First-principles data

GGA-PBE gives Er<sub>3</sub>O<sub>4</sub>Br (space group Cmcm, #63) a density of 7.88 g/cm³.

GGA-PBE gives BaGd3O4N (space group Cmc21) a density of 7.68 g/cm³, an energy above competing phases of 29 meV/atom and a cohesive energy of 6.22 eV/atom.

r²SCAN predicts that GdPdAuIn (space group R-3m, #166) has a density of 11.57 g/cm³, a cohesive energy of 4.26 eV/atom and a states at Fermi level of 0.48 per eV per atom.

r²SCAN predicts that tolbachite (CuCl<sub>2</sub>) has a density of 3.25 g/cm³, an energy above competing phases of -152 meV/atom and a cohesive energy of 2.92 eV/atom. Experimentally, it has a density of 3386 kg/m³, or 3.386 g/cm³ (298 K) and a cohesive energy of 2.781 eV per atom (298 K).

r2SCAN+U gives RbBiV2O6 (space group P4/mmm) a density of 5.46 g/cm³.

GGA-PBEsol predicts that Th3P4-type Pa<sub>3</sub>As<sub>4</sub> has a density of 10.90 g/cm³ and a states at Fermi level of 1.65 per eV per atom.

r²SCAN predicts that BaSr<sub>2</sub>Cl<sub>6</sub> (space group I4/mmm, #139) has a density of 3.23 g/cm³, an energy above competing phases of 7 meV/atom and a cohesive energy of 4.37 eV/atom.

GGA-PBE predicts that YHg<sub>3</sub> (space group P6<sub>3</sub>/mmc, #194) has a density of 11.92 g/cm³, an energy above competing phases of -52 meV/atom, a cohesive energy of 1.56 eV/atom and a states at Fermi level of 0.52 per eV per atom.

r²SCAN predicts that VPN<sub>3</sub> (space group C2/c, #15) has a density of 4.33 g/cm³, an energy above competing phases of 45 meV/atom, a cohesive energy of 5.21 eV/atom and a states at Fermi level of 0.20 per eV per atom.

GGA-PBE predicts that La<sub>2</sub>Fe<sub>3</sub>Co<sub>4</sub> (space group R-3m, #166) has a density of 8.02 g/cm³, an energy above competing phases of 117 meV/atom, a cohesive energy of 4.78 eV/atom and a states at Fermi level of 1.32 per eV per atom.

r2SCAN+rVV10 gives LiEuBi (space group Pnma, #62) a density of 7.52 g/cm³, an energy above competing phases of -87 meV/atom and a cohesive energy of 3.16 eV/atom.

r²SCAN predicts that Ca6PtSn3 (space group Immm) has a density of 4.43 g/cm³ and a cohesive energy of 3.50 eV/atom.

r²SCAN predicts that cubic Sr<sub>2</sub>Si (space group Fm-3m, #225) has a density of 3.04 g/cm³, an energy above competing phases of 6 meV/atom and a cohesive energy of 3.21 eV/atom.

r²SCAN gives Co2NbMoO8 (space group P1) a density of 4.97 g/cm³, an energy above competing phases of 61 meV/atom and a cohesive energy of 5.67 eV/atom.

GGA-PBE predicts that KI3 (space group P-1) has a density of 2.88 g/cm³, an energy above competing phases of 1 meV/atom and a cohesive energy of 1.96 eV/atom.

r²SCAN gives Ca3Al2N4 (space group C2/c) a density of 3.21 g/cm³, an energy above competing phases of -10 meV/atom and a cohesive energy of 4.96 eV/atom. In the lab, Ca3Al2N4 (monoclinic, second polymorph) shows a density of 3.166 g/cm³ (single crystal, calculated from X-ray cell).